{"formula": "F2GaH5N2", "sg": "Aem2", "xc": "r²SCAN+rVV10", "formation energy from the elements [eV/atom]": -1.10}
{"formula": "C7Hf2Sc6", "sg": "Fm-3m", "xc": "r²SCAN", "magnetization M [μB/atom]": 0.00}
{"formula": "Ni2Pd7Sc2Zn7", "sg": "Cmmm", "xc": "r²SCAN", "formation energy from the elements [eV/atom]": -0.59}
{"formula": "CaGe3Pr", "sg": "Cmcm", "case": "(101) surface", "xc": "r²SCAN", "surface formation energy [J m-2]": 0.63}
{"formula": "cubic OSZr", "xc": "HSE06", "theoretical lowest direct bandgap [eV]": 4.24, "theoretical electronic band gap E_g with SOC included [eV]": 3.49}
{"formula": "Na2HfMoO6", "sg": "P21/c", "case": "neutral O vacancy, O-rich", "xc": "r²SCAN", "ΔE_f [eV]": 3.82}
{"formula": "antiperovskite AuORb3", "sg": "Pm-3m", "xc": "r²SCAN", "theoretical band gap [eV]": 0.29}
{"formula": "H2O5Zr2", "sg": "P21/c", "xc": "HSE06", "theoretical band gap [eV]": 5.59}
{"formula": "InLa4RbTe4", "sg": "C2/m", "xc": "r²SCAN+rVV10", "formation energy from the elements [eV/atom]": -1.54}
{"formula": "BeNa2O2", "sg": "Ibam", "xc": "r²SCAN", "magnetization M [μB/atom]": 0.00}
{"formula": "Mo18Nb3S47Tc4", "sg": "P3", "case": "(0001) surface", "xc": "r²SCAN+rVV10", "surface formation energy [J m-2]": 0.20}
{"formula": "Ca4HfTi3O12", "sg": "P21/c", "xc": "HSE06", "formation energy from the elements [eV/atom]": -3.31}
{"formula": "As2GaNb5", "sg": "I4/mcm", "xc": "r²SCAN", "crystal density [g/cm^3]": 8.58, "decomposition energy (negative if stable) [meV atom⁻¹]": -3, "cohesive energy [eV/atom]": 5.69, "electronic density of states at the Fermi level N(E_F) [per eV per atom]": 0.45}
{"formula": "LiBa2Sr4CuZnSc4O10Te4", "sg": "C222", "xc": "r²SCAN", "bulk modulus B_0 [GPa]": 80}
{"formula": "In4Se3", "sg": "Pnnm", "xc": "r²SCAN+rVV10", "crystal density [g/cm^3]": 5.96, "decomposition energy (negative if stable) [meV atom⁻¹]": 9, "cohesive energy [eV/atom]": 3.22}
{"formula": "AsCa2Ge2LaMg2O12", "sg": "I41/acd", "xc": "PBE0", "formation energy from the elements [eV/atom]": -2.53}
{"formula": "MgSe5Zn4", "sg": "I-4m2", "xc": "r²SCAN+rVV10", "magnetization M [μB/atom]": 0.00}
{"formula": "Hf6N28Na6Ta15", "sg": "P-3", "xc": "r²SCAN", "formation energy from the elements [eV/atom]": -1.24}
{"formula": "Al3Sb3Te2Zn2", "sg": "Cmc21", "xc": "DD-r²SCANH with spin-orbit coupling", "theoretical band gap [eV]": 1.90}
{"formula": "O3SeSr", "sg": "P21/c", "case": "(10-1) surface", "xc": "band alignment in G0W0 (on r²SCAN's bands)", "E_vac − E_VBM (G0W0, lowest-energy surface) [eV]": 7.67, "electron affinity χ of the lowest-energy surface from G_0W_0 [eV]": 0.49}
{"formula": "Hf7N6Pt2", "sg": "P-3m1", "xc": "r²SCAN", "bulk modulus B_0 [GPa]": 240}
{"formula": "Sn4Y5", "sg": "Pnma", "xc": "PBEsol", "mean atomic volume [Å^3/atom]": 27.2}
{"formula": "O5RbTi2Tl", "sg": "C2/m", "xc": "r²SCAN", "shear modulus of elasticity [GPa]": 26, "modulus of elasticity [GPa]": 69}
{"formula": "GeMg2Se4", "sg": "Pnma", "xc": "the study of doping limits (r²SCAN, against HSE06's band edges)", "n-type Fermi-level limit below E_C [eV]": 0.32, "Fermi-level limit for hole doping, measured upward from the top of the valence band [eV]": 0.16}